| formula | system | theory | remark | transition-state energy relative to that on the clean surface, both referenced to the gas phase [eV] |
|---|---|---|---|---|
| the reaction HCOOH* → HCOO* + H* on Rh(211) precovered with 1.7 (Cp) per nm² | 1.78 nm² cell | rev-vdW-DF2 | this method missed its lab check on clean surfaces' barriers; the search may have missed a lower arrangement of the layer; the clean surface's cell may differ in width | -0.08 |